First-principles data

Compound, Space group, Case, Functional, Result
ramsdellite TiO2, Pnma, -1.2% uniaxial strain along [001], r2SCAN, E_strain 0.405 meV atom⁻¹; uniaxial stress σ (positive in tension) -0.936 GPa
CaPd4O8, "R-3m, #166", -3% (0001) biaxial strain, MACE-MPA-0 (machine-learned potential), E_strain 19.17 meV atom⁻¹; avg. in-plane stress (+ = tension) -6.755 GPa
HfTaW2C4, "C2/m, #12", -0.8% (001) biaxial strain, PET-OMat-S (machine-learned potential), E_strain 2.993 meV atom⁻¹; avg. in-plane stress (+ = tension) -5.400 GPa
ordered Ba0.5Sr0.5O, "P-6m2, #187", uniaxial strain ε = -1% along [11-20], PBEsol, E_strain 0.626 meV atom⁻¹; uniaxial stress σ (positive in tension) -0.999 GPa